Computed values

Task: estimate the DFT (PBE) result for TiWO5 in Pmn21 (+1.5% biaxial strain in the (100) plane, other dimensions held).
Answer: average nearest-neighbor distance ⟨d_NN⟩ 1.817 angstrom, shortest center-to-vertex distance in the W coordination polyhedron 1.771 angstrom and longest W–neighbour distance in the first coordination sphere 2.207 angstrom

Task: estimate the r²SCAN+D3(BJ) result for CdZnCl₂Br₂ in Cm ((100) plane strained biaxially by +3%, remaining dimensions unchanged).
Answer: average nearest-neighbor distance ⟨d_NN⟩ 2.576 angstrom, shortest center-to-vertex distance in the Zn coordination polyhedron 2.473 angstrom and longest Zn–neighbour distance in the first coordination sphere 2.666 angstrom

Task: estimate the DFT (PBE) result for ordered Ga₀.₅Al₀.₅ in R3̄m ([11̄00], [0001] shear strain component = +4.5%).
Answer: average nearest-neighbor distance ⟨d_NN⟩ 2.899 angstrom and longest Al–neighbour distance in the first coordination sphere 2.991 angstrom

Q: What does DFT (PBEsol) give for KMgP in P4/nmm ((110) plane strained biaxially by -4.5%, remaining dimensions unchanged)?
A: The average nearest-neighbor distance ⟨d_NN⟩ is 2.773 angstrom, the shortest center-to-vertex distance in the Mg coordination polyhedron is 2.575 angstrom and the longest Mg–neighbour distance in the first coordination sphere is 2.575 angstrom.

Q: What does rev-vdW-DF2 give for SbB₃N₄ in Pmm2 (at the lattice parameters of AlB₃N₄)?
A: The average nearest-neighbor distance ⟨d_NN⟩ is 1.492 angstrom and the mean bond length between the Sb site and its 3 nearest neighbours is 1.825 angstrom.

Q: What does DFT (LDA) give for Lu2ScNb in Pmm2 (on the lattice of Y2ScNb)?
A: The average nearest-neighbor distance ⟨d_NN⟩ is 3.157 angstrom and the mean bond length between the Lu site and its 12 nearest neighbours is 3.227 angstrom.

Q: What does DFT (PBE) give for KInTe₂ in I4/mcm ((110) plane strained biaxially by +4.5%, remaining dimensions unchanged)?
A: The average nearest-neighbor distance ⟨d_NN⟩ is 3.124 angstrom, the shortest center-to-vertex distance in the K coordination polyhedron is 3.844 angstrom and the longest K–neighbour distance in the first coordination sphere is 3.925 angstrom.

Task: estimate the DFT (PBEsol) result for a free-standing 2D crystal of CeLaTe₆ (+1% in-plane biaxial strain).
Answer: average nearest-neighbor distance ⟨d_NN⟩ 3.167 angstrom, vertical distance between the top and bottom atoms 9.112 angstrom, shortest center-to-vertex distance in the La coordination polyhedron 3.248 angstrom and longest La–neighbour distance in the first coordination sphere 3.355 angstrom

Q: What does DFT (r2SCAN) give for Ca₂TiNbO₆ in P4/mmm (at the lattice parameters of Sr₂TiNbO₆)?
A: The average nearest-neighbor distance ⟨d_NN⟩ is 2.122 angstrom and the mean bond length between the Ca site and its 12 nearest neighbours is 2.819 angstrom.

Task: estimate the DFT (PBE) result for YSc₂AlN₄ in C2/m ((100) plane strained biaxially by +2%, remaining dimensions unchanged).
Answer: average nearest-neighbor distance ⟨d_NN⟩ 2.222 angstrom, shortest center-to-vertex distance in the Y coordination polyhedron 2.362 angstrom and longest Y–neighbour distance in the first coordination sphere 2.384 angstrom

Task: estimate the DFT (PBEsol) result for Cd2SSe in P3m1 (+1.5% uniaxial strain along [11-20], other dimensions held).
Answer: average nearest-neighbor distance ⟨d_NN⟩ 2.568 angstrom, shortest center-to-vertex distance in the S coordination polyhedron 2.531 angstrom and longest S–neighbour distance in the first coordination sphere 2.561 angstrom

Q: What does DFT (PBE) give for a free-standing 2D crystal of lead monosulfide?
A: The average nearest-neighbor distance ⟨d_NN⟩ is 2.692 angstrom, the vertical distance between the top and bottom atoms is 2.813 angstrom, the unit-cell parameter a is 4.245 angstrom and the mean bond length between the Pb site and its 3 nearest neighbours is 2.900 angstrom.

Task: estimate the DFT (PBE) result for α-quartz silicon(IV) oxide ((0001) plane strained biaxially by -1.5%, remaining dimensions unchanged).
Answer: average nearest-neighbor distance ⟨d_NN⟩ 1.635 angstrom, shortest center-to-vertex distance in the O coordination polyhedron 1.635 angstrom and longest O–neighbour distance in the first coordination sphere 1.639 angstrom

Q: What does DFT (PBE) give for ZrO2 in P42/nmc (+2% biaxial strain in the (001) plane, other dimensions held)?
A: The average nearest-neighbor distance ⟨d_NN⟩ is 2.097 angstrom, the shortest center-to-vertex distance in the Zr coordination polyhedron is 2.097 angstrom and the longest Zr–neighbour distance in the first coordination sphere is 2.097 angstrom.

Task: estimate the DFT (PBEsol) result for HgCdSeTe in R3m (at the lattice parameters of HgZnSeTe).
Answer: average nearest-neighbor distance ⟨d_NN⟩ 2.791 angstrom and mean bond length between the Cd site and its 6 nearest neighbours 2.813 angstrom

Task: estimate the DFT (PBEsol) result for BePbAs₂ in R3m (at the lattice parameters of BeSnAs₂).
Answer: average nearest-neighbor distance ⟨d_NN⟩ 2.353 angstrom and mean bond length between the Pb site and its 4 nearest neighbours 2.652 angstrom

Q: What does DFT (PBE) give for PtNiCu₂ in C2/m ((010) plane strained biaxially by +3%, remaining dimensions unchanged)?
A: The average nearest-neighbor distance ⟨d_NN⟩ is 2.624 angstrom, the shortest center-to-vertex distance in the Ni coordination polyhedron is 2.629 angstrom and the longest Ni–neighbour distance in the first coordination sphere is 2.709 angstrom.

Q: What does DFT (PBEsol) give for ordered Ge₀.₂₅Si₀.₇₅O₂ in Immm ([010], [100] shear strain component = +4.5%)?
A: The average nearest-neighbor distance ⟨d_NN⟩ is 1.773 angstrom, the shortest center-to-vertex distance in the Si coordination polyhedron is 1.731 angstrom and the longest Si–neighbour distance in the first coordination sphere is 1.866 angstrom.

Q: What does DFT (PBE) give for Ni₄MnGe₃ in I4/mmm (at the lattice parameters of Ni₄MnCu₃)?
A: The average nearest-neighbor distance ⟨d_NN⟩ is 2.519 angstrom and the mean bond length between the Ge site and its 12 nearest neighbours is 2.533 angstrom.

Task: estimate the DFT (PBEsol) result for GeSi₂O₆ in C2 (at the lattice parameters of TiSi₂O₆).
Answer: average nearest-neighbor distance ⟨d_NN⟩ 1.642 angstrom and mean bond length between the Ge site and its 4 nearest neighbours 1.747 angstrom

Task: estimate the PBE+D3(BJ) result for GaAlSeS in P3m1 ((0001) plane strained biaxially by +2.4%, remaining dimensions unchanged).
Answer: average nearest-neighbor distance ⟨d_NN⟩ 2.420 angstrom, shortest center-to-vertex distance in the Se coordination polyhedron 2.459 angstrom and longest Se–neighbour distance in the first coordination sphere 2.470 angstrom

Task: estimate the DFT (LDA) result for MoZrN₂ in P6̄m2 (at the lattice parameters of HfZrN₂).
Answer: average nearest-neighbor distance ⟨d_NN⟩ 2.227 angstrom and mean bond length between the Mo site and its 6 nearest neighbours 2.204 angstrom

Q: What does DFT (PBE) give for VSeO₅ in Pnma (at the lattice parameters of SnSeO₅)?
A: The average nearest-neighbor distance ⟨d_NN⟩ is 1.716 angstrom and the mean bond length between the V site and its 6 nearest neighbours is 2.050 angstrom.

Task: estimate the DFT (PBEsol) result for ordered Cd₀.₅Zn₀.₅O in R3m ([112̄0], [0001] shear strain component = +3.38%).
Answer: average nearest-neighbor distance ⟨d_NN⟩ 2.017 angstrom, shortest center-to-vertex distance in the Zn coordination polyhedron 1.938 angstrom and longest Zn–neighbour distance in the first coordination sphere 2.034 angstrom

Q: What does DFT (PBEsol) give for MoNbTi₂O₈ in C2/m ((010) plane strained biaxially by -3%, remaining dimensions unchanged)?
A: The average nearest-neighbor distance ⟨d_NN⟩ is 1.925 angstrom, the shortest center-to-vertex distance in the O coordination polyhedron is 1.916 angstrom and the longest O–neighbour distance in the first coordination sphere is 2.002 angstrom.

Task: estimate the DFT (PBE) result for Gd₃CSb in Pm3̄m ([110], [001] shear strain component = +2.25%).
Answer: average nearest-neighbor distance ⟨d_NN⟩ 2.664 angstrom, shortest center-to-vertex distance in the Sb coordination polyhedron 3.459 angstrom and longest Sb–neighbour distance in the first coordination sphere 3.514 angstrom

Task: estimate the DFT (PBEsol) result for a sheet of W2S3Se (on the lattice of Ti2S3Se).
Answer: average nearest-neighbor distance ⟨d_NN⟩ 2.448 angstrom, vertical distance between the top and bottom atoms 3.189 angstrom and mean bond length between the W site and its 6 nearest neighbours 2.463 angstrom

Task: estimate the DFT (r2SCAN) result for MgCuO₂ in P6̄m2 (+1% biaxial strain parallel to (0001)) (remark: doubtful: the k-mesh, or the interpolation on it, may be too coarse).
Answer: average nearest-neighbor distance ⟨d_NN⟩ 2.021 angstrom, shortest center-to-vertex distance in the Cu coordination polyhedron 2.021 angstrom and longest Cu–neighbour distance in the first coordination sphere 2.044 angstrom

Task: estimate the DFT (PBEsol) result for ordered Ta₀.₅Nb₀.₅Al₃ in C2/m ((001) plane strained biaxially by +3.6%, remaining dimensions unchanged).
Answer: average nearest-neighbor distance ⟨d_NN⟩ 2.758 angstrom, shortest center-to-vertex distance in the Al coordination polyhedron 2.753 angstrom and longest Al–neighbour distance in the first coordination sphere 2.966 angstrom

Task: estimate the DFT (LDA) result for SrZrN₂ in R3̄m ((0001) plane strained biaxially by -2.4%, remaining dimensions unchanged).
Answer: average nearest-neighbor distance ⟨d_NN⟩ 2.294 angstrom, shortest center-to-vertex distance in the N coordination polyhedron 2.209 angstrom and longest N–neighbour distance in the first coordination sphere 2.209 angstrom

Q: What does DFT (r2SCAN) give for C36 NbCo2 in P63/mmc (+2.4% uniaxial strain along [1-100], other dimensions held)?
A: The average nearest-neighbor distance ⟨d_NN⟩ is 2.490 angstrom, the shortest center-to-vertex distance in the Co coordination polyhedron is 2.335 angstrom and the longest Co–neighbour distance in the first coordination sphere is 2.422 angstrom.

Q: What does rev-vdW-DF2 give for ordered TiS₁.₅Se₀.₅ in P3m1 (at the lattice parameters of Sn₂S₃Se)?
A: The average nearest-neighbor distance ⟨d_NN⟩ is 2.517 angstrom and the mean bond length between the Ti site and its 6 nearest neighbours is 2.531 angstrom.